| crystal | space group | case | theory | surface energy [J m⁻²] |
|---|---|---|---|---|
| LaCdAsSe | Pmmn | (001)-oriented surface | r2SCAN+rVV10 | 0.71 |
| ZnIn10Al8SiP20 | P1 | (10-1)-oriented surface | r2SCAN+rVV10 | 1.20 |
| VRe2N2 | P6_3/mmc | (10-11)-oriented surface | r2SCAN meta-GGA | 3.15 |
| BeSiP2 | Pna2_1 | (110)-oriented surface | r2SCAN+rVV10 | 1.22 |